First-principles data

HSE06 run on hafnon (HfSiO4), P(Si)-P(Si) complex, charge +1, spin 1/2, about C1 symmetry, nucleus: Si with 4 O at 1.62 to 1.63 Å, 5.51 Å from the atom with the most spin (remark: this charge is never the stable one; the isotropic part lacks core polarization) finished: ²⁹Si A-tensor principal component of least magnitude = -1.52 MHz, ²⁹Si hyperfine parameter A_2 (principal values ordered by magnitude) = -1.60 MHz, largest-magnitude principal value of the ²⁹Si hyperfine tensor = -2.18 MHz
HSE06 run on beta-SiC, Mn(Si), 3C polytype, charge 0, spin 3/2, about Cs symmetry, nucleus: Si with 4 C at 1.88 to 1.89 Å, 3.09 Å from the atom with the most spin, mean of 2 alike, the lower in isotropic coupling's size of 2 such (remark: the isotropic part lacks core polarization) finished: ²⁹Si A-tensor principal component of least magnitude = -9.55 MHz, ²⁹Si hyperfine parameter A_2 (principal values ordered by magnitude) = -9.76 MHz, largest-magnitude principal value of the ²⁹Si hyperfine tensor = -11.9 MHz
HSE06 run on diamond cubic Si (Fd-3m), In on Si's site next to interstitial Ni, charge 0, spin 1/2, about Cs symmetry, nucleus: Si with 4 Si at 2.33 to 2.36 Å, 4.47 Å from the atom with the most spin, mean of 2 alike (remark: the isotropic part lacks core polarization) finished: ²⁹Si A-tensor principal component of least magnitude = -15.4 MHz, ²⁹Si hyperfine parameter A_2 (principal values ordered by magnitude) = -15.7 MHz, largest-magnitude principal value of the ²⁹Si hyperfine tensor = -24.7 MHz
HSE06 run on alpha-quartz SiO2 (P3_221, #154), Ge(Si)-Mg(Si) complex, charge -1, spin 1/2, about C1 symmetry, nucleus: Si with 4 O at 1.61 to 1.63 Å, 3.76 Å from the atom with the most spin (remark: HSE06, which gave the structure, may spread the hole too far; the isotropic part lacks core polarization) finished: ²⁹Si A-tensor principal component of least magnitude = 15.4 MHz, ²⁹Si hyperfine parameter A_2 (principal values ordered by magnitude) = 19.8 MHz, largest-magnitude principal value of the ²⁹Si hyperfine tensor = 20.1 MHz